Computed values

Calculations on the H-elimination step SiH₂N(C(CH₃)(NCH₃))(CH₃)(ad) → SiHN(C(CH₃)(NCH₃))(CH₃)(ad) + H(ad) on Cu(111) with harmonic transition-state theory on optB88-vdW//rev-vdW-DF2 (remark: the same calculation in rev-vdW-DF2 missed its lab check on barriers) yield a log10(k_1/s⁻¹), forward step, T = 200 °C of 7.2, a log10(k_1/s⁻¹), forward step, T = 300 °C of 8.3, a log10(k_1/s⁻¹), forward step, T = 400 °C of 9.1 and a base-10 logarithm of the per-site reverse rate constant in s⁻¹ at 300 °C and unit coverages of 11.0.
Calculations on CCHCCHCHCC(a) → CCHCHCCHC(a) + C(a) on the ruthenium (0001) surface with harmonic transition-state theory on rev-vdW-DF2 (remark: this method missed its lab check on barriers) yield a log10(k_1/s⁻¹), forward step, T = 200 °C of 1.5, a log10(k_1/s⁻¹), forward step, T = 300 °C of 3.5, a log10(k_1/s⁻¹), forward step, T = 400 °C of 4.9 and a base-10 logarithm of the per-site reverse rate constant in s⁻¹ at 300 °C and unit coverages of -2.8.
With harmonic transition-state theory on rev-vdW-DF2, we obtain for RhCl₃(a) + AlH₂(a) → AlH₂Cl(a) + RhCl₂(a) on a Rh(111) surface (remark: this method missed its lab check on barriers; a bond is so stretched that an adsorbate may be little more than its pieces; only an estimate, as no saddle converged) a log10 of the forward rate constant in s⁻¹ at 200 °C, per site at unit coverages of 11.1, a log10 of the forward rate constant in s⁻¹ at 300 °C, per site at unit coverages of 11.3, a log10 of the forward rate constant in s⁻¹ at 400 °C, per site at unit coverages of 11.4 and a base-10 logarithm of the per-site reverse rate constant in s⁻¹ at 300 °C and unit coverages of 3.4.
With harmonic transition-state theory on r2SCAN+rVV10//rev-vdW-DF2, we obtain for the elementary step cyclo[CH₂CH₂CHCHCH]* → c-C5H6* + H* on the aluminum-terminated Al₃Ta(110) surface (remark: the same calculation in rev-vdW-DF2 missed its lab check on barriers) a log10(k_1/s⁻¹), forward step, T = 200 °C of 1.0, a log10(k_1/s⁻¹), forward step, T = 300 °C of 3.1, a log10(k_1/s⁻¹), forward step, T = 400 °C of 4.7 and a base-10 logarithm of the per-site reverse rate constant in s⁻¹ at 300 °C and unit coverages of 10.0.